## Fm-3m K2S(111) on top of Fd-3m Si(100), lattice match 2
r2SCAN+rVV10 results
shortest interatomic distance across the interface: 2.29 Å
interfacial dipole: -3.18 eV

## Fm-3m Pt(100) on top of P4/nmm ThOS(001)
r2SCAN+rVV10 results
shortest interatomic distance across the interface: 2.35 Å
interfacial dipole: 0.784 eV